DFT results

substitutional Nb at the Ni site 1.4 Å below the Al-terminated NiAl(100) surface; rev-vdW-DF2 (remark: this method missed its lab check on pure metals; metastable, as a structure with a displaced host atom lies lower); energy of segregation from the corresponding site 4.3 Å deep to this site (negative if favorable) -0.99 eV